Computed values

r²SCANh run on Rb5SnP3 (Pnma) finished: magnetization M = 0.00 Bohr magnetons per atom
r²SCAN+rVV10 run on SF4 (P2/c) finished: formation energy from the elements = -1.76 eV atom⁻¹
HSE06 run on SiB4CP4 (R3m, #160) finished: theoretical bandgap = 1.52 eV
r²SCAN run on Lu4C3 (I-43d, #220), temperature: 300, carriers: electrons, doping: 19 finished: electron mobility μ_e at 300 K along the second-highest-mobility axis (AMSET) = 128 cm²/(V s), POP share of the total electron scattering rate at 300 K (pure crystal) = 88 %, electron POP scattering rate at 300 K (undoped crystal) = 37.1 per ps, AMSET-calculated mobility at 300 K for an electron concentration of 10¹⁹ cm⁻³ = 189 cm²/(V s), AMSET n-type conductivity at 300 K for n = 10¹⁹ cm⁻³ = 302 S/cm, AMSET power factor at 300 K and optimal electron doping along the most favourable axis = 22.5 μW/(cm K²)